DFT results

rev-vdW-DF2 predicts that subsurface interstitial S under the W(110) surface (1.8 S atoms/nm², most stable site 2.15 to 4.3 Å deep) (remark: metastable, as a structure with a displaced host atom lies over 1 eV lower) has a maximum relaxation distance of any host atom of 0.52 Å and a lattice distortion energy of the host of 4.57 eV.
rev-vdW-DF2 predicts that subsurface nitrogen occupying an interstitial position in Si-terminated PtSi(011) (cell axes with b < a < c, 1.3 N/nm², most stable site 2.37–4.73 Å below the surface) has a maximum relaxation distance of any host atom of 1.00 Å and a lattice distortion energy of the host of 1.98 eV.
rev-vdW-DF2 gives an interstitial O atom beneath the Rh(100) surface (1.7 oxygen atoms per nm², in the most stable of the sites lying up to 2.15 Å under the surface) a maximum relaxation distance of any host atom of 0.61 Å and a lattice distortion energy of the host of 1.68 eV.
rev-vdW-DF2 predicts that the transition state for C penetration into the Si-terminated ZrSi₂(021) surface (axes c < a < b, 1.6 C atoms/nm², between its most stable site up to 2.58 Å deep and that 2.58 to 5.16 Å deep) has a maximum relaxation distance of any host atom of 0.28 Å and a lattice distortion energy of the host of 0.50 eV.
rev-vdW-DF2 predicts that the transition state for O penetration into the Al-terminated NiAl(100) surface (most weakly bound O adatom at a coverage of 10.6 atoms/nm² (7 per cell), the rest remaining adsorbed, between its most stable surface site and its most stable subsurface site within 2.15 Å of the surface) (remark: the layer reconstructs the surface, and other reconstructions may be lower; a whole plane shifted sideways, so it may depend on the slab's size; the saddle leads to a state with a displaced host atom) has a maximal host-lattice displacement u_max produced jointly by all O atoms in the cell of 2.39 Å and an energy cost of the host-lattice distortion caused by all O atoms in the cell together of 5.17 eV.
rev-vdW-DF2 gives subsurface hydrogen occupying an interstitial position in Si-terminated TaSi₂(10-12) (weakest-bound H at 9.8 atoms/nm² (10/cell), most stable site at 2.15–4.3 Å depth, others still adsorbed) a maximal host-lattice displacement u_max produced jointly by all H atoms in the cell of 0.28 Å and an energy cost of the host-lattice distortion caused by all H atoms in the cell together of 1.14 eV.
rev-vdW-DF2 predicts that interstitial oxygen just below the Ni/Si-terminated (010) surface of NiSi (axes b < a < c, 1.7 O atoms/nm², most stable site up to 2.15 Å deep) has a maximum relaxation distance of any host atom of 1.19 Å and a lattice distortion energy of the host of 2.02 eV.
rev-vdW-DF2 predicts that the N adatom on the Sc-terminated ScSi(010) surface (with c < a < b, 1.7 nitrogen atoms per square nanometre, most stable binding site) (remark: run without spin, though it may be magnetic) has a maximum relaxation distance of any host atom of 0.16 Å and a lattice distortion energy of the host of 0.27 eV.
rev-vdW-DF2 gives atomic C on the stepped Ru(10-15) surface (1.0 C atoms/nm², most stable site) a maximum relaxation distance of any host atom of 0.10 Å and a lattice distortion energy of the host of 0.17 eV.
rev-vdW-DF2 gives an interstitial B atom beneath the Mo(111) surface (energetically most favourable site 2.15–4.3 Å into the slab, at 1.9 B atoms per square nanometre) a maximum relaxation distance of any host atom of 0.54 Å and a lattice distortion energy of the host of 1.82 eV.
rev-vdW-DF2 gives interstitial H beneath the Si-terminated (011) surface of MnP-type RhSi (axes b < a < c, weakest-bound H of an adlayer of 10.1 atoms/nm² (8 per cell) moved into its most stable site no more than 2.15 Å below the surface, other H atoms left on the surface) a maximal host-lattice displacement u_max produced jointly by all H atoms in the cell of 0.33 Å and an energy cost of the host-lattice distortion caused by all H atoms in the cell together of 1.00 eV.
rev-vdW-DF2 predicts that the transition state for diffusion of O into the Co/Si-terminated CoSi(100) surface (the most weakly bound atom of an adsorbed layer of 5.1 O atoms/nm² (4 per cell), with the others left on the surface, between its most stable site up to 2.15 Å deep and that 2.15 to 4.3 Å deep) (remark: magnetic, but relaxed without spin) has a maximal host-lattice displacement u_max produced jointly by all O atoms in the cell of 0.71 Å and an energy cost of the host-lattice distortion caused by all O atoms in the cell together of 2.95 eV.
rev-vdW-DF2 predicts that Al/Co-terminated CoAl(110) with F at the transition state for inward diffusion (most weakly bound F adatom at a coverage of 4.4 atoms/nm² (3 per cell), the rest remaining adsorbed, between its most stable surface site and its most stable subsurface site within 2.15 Å of the surface) has a maximal host-lattice displacement u_max produced jointly by all F atoms in the cell of 0.68 Å and an energy cost of the host-lattice distortion caused by all F atoms in the cell together of 1.85 eV.
rev-vdW-DF2 gives interstitial N in the subsurface region of the Si-terminated C49 TiSi₂(021) surface (axes a < c < b, the most weakly bound atom of an adsorbed layer of 4.9 N atoms/nm² (4 per cell), with the others left on the surface, most stable site up to 2.37 Å deep) (remark: the real surface would probably be partly covered by its own adatoms) a maximal host-lattice displacement u_max produced jointly by all N atoms in the cell of 1.20 Å and an energy cost of the host-lattice distortion caused by all N atoms in the cell together of 2.12 eV.
rev-vdW-DF2 gives the transition state for diffusion of O into the Al/Rh-terminated RhAl(110) surface (1.3 O atoms/nm², between its most stable site on the surface and that up to 2.15 Å deep) a maximum relaxation distance of any host atom of 0.80 Å and a lattice distortion energy of the host of 1.93 eV.
rev-vdW-DF2 predicts that S adsorbed on Ta(110) (S at 1.6 at./nm², strongest binding site) has a maximum relaxation distance of any host atom of 0.11 Å and a lattice distortion energy of the host of 0.10 eV.